Simulation summary

formula  space group  method  static εr
Ag2SeO3 (silver selenite)  P2_1/c  r2SCAN  10
monoclinic gallium(III) selenide  -  r2SCAN  10
Rb2(H3PO4)(SeO4)  Pc  r2SCAN  6
BiGa2S4 (bismuth gallium sulfide)  P4/nnc  r2SCAN  15